DFT results

1. F adsorbed on clean Al(110), coverage 4.4 nm⁻², removal of one surface atom as AlF(g), surface unit cell of 0.90 nm²: r2SCAN+rVV10 (remark: not checked against measurements; a rebuilt layer, which a real surface needn't reach; an upper bound) removal energy (at the easiest site found, with any ligands taken from the surface) 2.64 eV
2. amorphous SiO2 with 4.1 OH per nm², reaction C3H9OSi* + H* → C3H10OSi at a full inhibitor layer of hexamethyldisilazane (bound by SiMe3(NHSiMe3) + H* → SiC3H9* + SiC3H11N; 2.8 per nm²), 1.45 nm² cell: transition-state theory on ωB97M-V//r2SCAN+rVV10 (remark: r2SCAN+rVV10 missed its lab check on layers' densities and losses; one patch of a glass that a learned potential made; the slab has a lower form; with estimated vibrations) Arrhenius activation energy of desorption of the gaseous product (250 °C) 0.61 eV, log10 of the rate constant of desorption of the gaseous product in s⁻¹ (250 °C) 11.5
3. the reaction RuCl2(CO)3* + H* → RuCl(CO)3* + HCl* on Ru/Si-terminated CsCl-type RuSi(110): optB88-vdW//rev-vdW-DF2 (remark: this method puts whole depositions too far uphill) reaction energy (each species adsorbed separately) 0.58 eV
4. SiHCH₃(a) → CH₃(a) + SiH(a) on the tungsten (110) surface: optB88-vdW//rev-vdW-DF2 (remark: the same calculation in rev-vdW-DF2 missed its lab check) activation barrier from the adsorbed reactant 1.06 eV
5. gaseous InMe2(CH2tBu), name: dimethyl(neopentyl)indium: ωB97X-D3(BJ) zero-point energy 5.999 eV
6. β-silicon carbide, substitutional Mn on the Si site (MnSi), charge state +1, 2 unpaired electrons: DFT (r2SCAN) on-site force constant of Mn (in any direction) 22.5 eV/Å²
7. TaN(001)/a-HfO₂/TaN(001) MIM structure with 4.8 added oxygen atoms per nm², added O atom (bonded to 1 Ta at 1.99 Å and 2 Hf at 2.03 to 2.17 Å; 2.2 Å into the amorphous HfO2 from the electrode's outer plane) at interstitial O (2.2 Å into the amorphous HfO2 from the electrode's outer plane) in a stack: r2SCAN ΔSCF (remark: atoms' shifts narrowly missed their lab check; one small model of the interface; the stack has a lower, rebuilt form; the shift's zero is unsure by a few tenths of an eV) core-level O 1s binding-energy shift (relative to the mean line 3 to 5.5 Å from the metal in the amorphous HfO2 without the defect) -0.71 eV
8. reaction PH₃(a) → PH₂(a) + H(a) on δ-Ni₂Si(100), Ni termination, b < a < c axis convention: r2SCAN+rVV10//rev-vdW-DF2 (remark: the same calculation in rev-vdW-DF2 missed its lab check) activation barrier from the adsorbed reactant 0.06 eV, energy of the transition state relative to the gas-phase reactant -1.65 eV